Computed values

| compound | space group | case | theory | V/N [A^3/atom] |
|---|---|---|---|---|
| Hf₂PtS₂Se₄ | Cm, #8 | uniaxial [001] strain of -2% | r2SCAN+D3(BJ) | 23.1 |
| Mg₃MoN₃ | Cmcm, #63 | under biaxial strain of +1.6% in the (001) plane | r2SCAN | 11.7 |